tetragonal sodium molybdate (space group I4̄2d, tetragonal) / r2SCAN / bulk modulus B0 32 GPa